GGA-PBEsol gives CuNiGe3O8 [Cm] ((100) biaxial strain, ε∥ = -2.25%, ε⊥ = 0) (remark: doubtful: two programs disagree under PBEsol) a net magnetic moment μ of 0.23 Bohr magnetons per atom.
LAK gives NiSn [Pm-3m] a D(E) averaged from about 0.2 eV below to about 0.2 eV above EF of 0.528 states/eV per atom and an average vF of 6.058 10⁵ m/s.
HSE06 hybrid DFT gives BaPdSiGe2 [I4mm] (+2% equibiaxial strain in (100)) a lowest zone-center optical phonon frequency (negative if imaginary) of 100.4 1/cm.
r2SCAN meta-GGA gives LaMo2Si2C [P4/mmm] a V/N of 16.4 Å3/atom.
GGA-PBEsol gives LiHg2TlSe2S2 [C2] a modulus of rigidity (Hill average) of 13.37 GPa, an aggregate Young's modulus Y (VRH) of 36.18 GPa, a highest Γ-point phonon frequency of the simulation cell of 382.5 1/cm, a formation energy referenced to the I-42m phases of LiHg2TlS4 and LiHg2TlSe4 of 1.115 meV/atom, a Hill-averaged Poisson ratio of 0.353 and a polycrystalline longitudinal sound velocity of 2.968 km s⁻¹.
Experiment gives AgInSe2 (I-42d) a = 6.102, c = 11.69 Å (chalcopyrite, 298 K) and a density of 5.81 g/cm³ (chalcopyrite, X-ray). r2SCAN meta-GGA gives chalcopyrite silver indium selenide a cell parameter a of 6.151 Å, a lattice parameter c of 11.87 Å, a density of 5.627 g/cm3, a mean nearest-neighbor separation of 2.621 Å and a Se–neighbour distance averaged over the 4 closest atoms of 2.633 Å.
HSE06 hybrid DFT gives Li2CuVS3Se [Cm] a ΔHf of -1.04 eV/atom.
r2SCAN meta-GGA predicts that MgCO3 (magnesium carbonate) [P321] (uniaxial [0001] strain of +1%) has an elastic strain energy of 0.359 meV/atom and a uniaxial normal stress (compression negative) of 1.550 GPa.
MACE-MPA-0 (machine-learned potential) gives Cd3Hg3S2Se4 [P1] a polycrystalline transverse sound velocity of 1.449 km s⁻¹ and a Debye temperature ΘD from the average sound velocity of 157.5 K.
WC predicts that Na2AgAuSe2 [P-6m2] has a V/N of 22.5 Å3/atom.
r2SCAN meta-GGA gives RaMgPH [P3m1] (keeping the RaMgAsH lattice) a lowest zone-center optical phonon frequency (negative if imaginary) of 108.5 1/cm.
HISS gives TiMoReS6 [Cm] (P = 1.5 GPa) a calculated VBM–CBM gap of 0.00 eV.
rMS-RPBEl gives Zr3Ag2AuAl3 [P-62m] (on the lattice of Zr3Rh2AuAl3) a D(E) averaged from about 0.2 eV below to about 0.2 eV above EF of 0.535 states/eV per atom.
GGA-PBEsol gives Sc2RuIn [P4/mmm] (P = 1.5 GPa) (remark: without LO-TO splitting) a highest optical phonon frequency at Γ of 301 1/cm.
GGA-PBEsol predicts that Hf2Ti2Al3 [P6/mmm] has a ρ(300 K) of 26.6 uOhm cm.
DFT-LDA gives CaZnBr2 [R-3m] (remark: doubtful: it relaxed to a cell whose proportions differ from the given one's by over 8%) a modulus of rigidity (Hill average) of 6.86 GPa, an aggregate Young's modulus Y (VRH) of 17.56 GPa, a stiffness matrix element C11 of 30.21 GPa, a stiffness matrix element C12 of 7.21 GPa, a stiffness matrix element C13 of 7.70 GPa and a stiffness matrix element C33 of 17.60 GPa.
PET-OMat-S (machine-learned potential) gives eta-manganese(II) nitride (uniaxial [001] strain of -1.6%) a highest Γ-point phonon frequency of the simulation cell of 583.0 1/cm.
GGA-PBEsol predicts that SrBe2P2 [I4/mmm] has a modulus of rigidity (Hill average) of 42.30 GPa, an aggregate Young's modulus Y (VRH) of 106.8 GPa, a stiffness matrix element C11 of 184.0 GPa, a stiffness matrix element C12 of 12.82 GPa and a stiffness matrix element C13 of 38.63 GPa.
HSE06 hybrid DFT gives HfSe [P63/mmc] a V/N of 19.1 Å3/atom.
r2SCAN meta-GGA gives TiMo2Co [Imm2] a cell parameter a of 3.157 Å, a lattice constant b of 4.362 Å, a lattice parameter c of 8.466 Å, a density of 8.509 g/cm3 and a mean nearest-neighbor separation of 2.617 Å.
DFT-LDA gives LuCo2Ge2 [I4/mmm] (uniaxial [001] strain of -1.5%) a D(E) averaged from about 0.2 eV below to about 0.2 eV above EF of 0.661 states/eV per atom, an elastic strain energy of 1.779 meV/atom and a uniaxial normal stress (compression negative) of -2.316 GPa.
r2SCAN meta-GGA gives ordered SrRu2GeAs0.5P0.5 [Amm2] (-1% equibiaxial strain in (100)) (remark: without LO-TO splitting) a highest optical phonon frequency at Γ of 384 1/cm.
BEEF-vdW predicts that HfTaSe2Te2 [P2/m] has a V/N of 27.7 Å3/atom.
GGA-PBEsol predicts that ordered ZnGe0.5Si0.5Sb2 [I-4] has a stiffness matrix element C44 of 39.41 GPa, a Hill-averaged Poisson ratio of 0.264, a polycrystalline longitudinal sound velocity of 4.194 km s⁻¹, a polycrystalline transverse sound velocity of 2.374 km s⁻¹ and a Debye temperature ΘD from the average sound velocity of 260.3 K.